Computed values

At the ωB97X-D3(BJ) level, the Si(CH3)4 + AlH3 → SiH(CH3)3 + AlH2(CH3) ligand-exchange transition state in the gas phase (on the singlet surface) shows a Si-C distance (breaking bond) of 2.43 Å, a Si-C Mayer bond order (breaking bond) of 0.40, a Al-H distance (breaking bond) of 1.64 Å, a Al-H Mayer bond order (breaking bond) of 0.47, a Si-H distance (forming bond) of 1.71 Å and a Si-H Mayer bond order (forming bond) of 0.41.
At the LAK on r²SCAN geometries level, a Ga atom (bonded to 4 O; 3.22 Å from the defect) at an O vacancy holding one H (charge +1; as H on metal; the missing O was bonded to 1 In and 2 Ga; nearest metals Ga at 2.1 Å, Ga at 2.5 Å, In at 3.1 Å, Ga at 3.2 Å and Ga at 3.6 Å) in a-InGaO (In:Ga = 2:1) (remark: such values missed their lab check; a learned potential made the glass; the sign means little, as η is near 1) shows a quadrupole coupling C_Q of ⁷¹Ga of 15.3 MHz.
At the r²SCAN level, N at the Σ5 (001) twist grain boundary in fcc Cu (interstitial, 3.13 solute atoms per nm²) shows a shortest N-Cu distance of 1.97 Å, a Bader charge of the N solute of -1.22 e and an expansion normal to the boundary, relative to the clean one of 0.13 Å.
At the HSE06 on r²SCAN+rVV10 geometries level, the 180° domain wall on (21-30) in wurtzite MgS (an IDB* with a kink every 2½ cells, whose step moves those kinks, at -3% biaxial strain across the polar axis) (remark: not checked against measurements) shows a wall energy of 110.6 mJ/m² and a barrier for the whole wall to move one step of 92.0 mJ/m².
According to r²SCAN with semicore states, an O atom (bonded to 2 Ga and 2 Zn at 1.91 to 2.16 Å) in InGaZnO4 in a low-density amorphous state at 5.53 g/cm³ (melt-quench model no. 4, without defects) (remark: such values missed their lab check; a learned potential made the glass) has a quadrupole coupling C_Q of ¹⁷O of 3.70 MHz.
At the ωB97M-V//r²SCAN+rVV10 level, amorphous SiO2 bearing 4.1 OH per nm², with adsorbed O2 (adsorbed without dissociation, 0.69/nm²) (remark: the same calculation in r2SCAN+rVV10 missed its lab check; one small patch, and a learned potential made the glass; the surface is metastable, as it has a lower form) shows an adsorption energy (negative if bound) of -0.22 eV.
At the transition-state theory on r²SCAN-D4//PBE0-D3(BJ) level, the gas-phase reaction Ti(NMe2)3(OEt) → Ti(NMe2)3(OH) + C2H4 (remark: not checked against measurements) shows a log10 of the high-pressure rate constant in s⁻¹ (200 °C) of -15.1, a log10 of the high-pressure rate constant in s⁻¹ (300 °C) of -10.1 and a log10 of the high-pressure rate constant in s⁻¹ (400 °C) of -6.5.
At the RPBE on rescaled r²SCAN geometries (VASP) level, H in an interstitial site at the intrinsic (111) stacking fault in cubic Au in Fm-3m, #225 (vs. its ground-state site in the bulk crystal) (remark: not checked against measurements) shows a site energy (3.0 Å from the fault's middle, beside 4 Au) of -0.028 eV.